DFT results

Compound & Functional & Remark & ΔH_298K for the reaction [eV] \\
\hline
reaction WH2Cp2(g) + 13 O2(g) → W(s) + 10 CO2(g) + 6 H2O(g) & ωB97M-V with measured sublimation enthalpies & this method missed its lab check & -57.59 \\